| Compound | Space group | System | Theory | EA [eV] |
|---|---|---|---|---|
| KIrF6 | R-3m | (11-20) surface, 7.6 Å film | HSE06 | 6.6 |
| tetragonal K2LaReN4 (1 0 0) surface | I-4, no. 82 | film thickness 15.2 Å | HSE06 | 1.4 |